Calculated properties

optB86b-vdW gives B2O6Pb3 (C2/m) a magnetization M of 0.00 μB/atom.